First-principles data

According to DFT (LDA), a MgO/ZnO superlattice (rock salt, (111) orientation) (layers 1 and 1 cation planes thick, unstressed R3̄m cell, pseudo-cubic axes ordered a ≤ b ≤ c) (remark: the same calculation in r2SCAN+rVV10 missed its lab check) has an ω_soft (E ∥ a) of 171 1/cm, an ω_soft (E ∥ b) of 171 1/cm, a wavenumber of the soft transverse optical phonon polarised along c of 171 1/cm, an a-axis soft-mode contribution normalized to the a-axis ionic dielectric constant of 0.30, a Δε_soft/ε_ion along b of 0.30 and a relative contribution of the soft mode to the lattice dielectric constant along c of 0.30.
According to LAK on r²SCAN geometries, a Ga atom (bonded to 4 O; 3.23 Å from the defect) at interstitial H (charge +1; as a hydroxyl; nearest metals Zn at 2.4 Å, Ga at 2.5 Å, Zn at 2.6 Å, Zn at 2.6 Å and Zn at 2.8 Å) in amorphous Ga-Zn mixed oxide with a molar Ga-to-Zn ratio of 1:5 (remark: such values missed their lab check; a learned potential made the glass; includes a lasting rearrangement of the glass) has a nuclear quadrupole coupling constant C_Q of ⁷¹Ga of -4.6 MHz.